| compound | symmetry | method | atomic volume [A^3/atom] |
|---|---|---|---|
| Co₂Pt₄AuNi | P4mm | PET-OMat-S (machine-learned potential) | 14 |
| Al₄ZrGeS₁₀ | Amm2 | GGA-PBEsol | 20 |